Calculated properties

## In$_{3}$GaTeSe$_{3}$ in P3m1, -2% uniaxial strain parallel to [0001]
PBE+D3(BJ) results
lattice constant a: 4.058 Å
lattice constant c: 16.40 Å
density: 5.528 g/cm³
mean distance to the nearest neighbour: 2.651 Å
shortest distance from Ga to its first shell of neighbours: 2.610 Å
longest distance from Ga to its first shell of neighbours: 2.672 Å

## Al$_{6}$N$_{5}$As in Pm
PET-OMAD-S (machine-learned potential) results
volume: 12.1 Å³/atom